Simulation summary

compound & symmetry & system & theory & result \\
\hline
Sr3Ga3Ge2TaO14 & P321, no. 150 & +3% biaxial strain in (0001), no Poisson relaxation & DFT-LDA & theoretical direct band gap 3.323 eV \\
AuFeClBr3 & P1 & - & r2SCAN+D3(BJ) & largest atomic spin magnetic moment 3.808 Bohr magnetons \\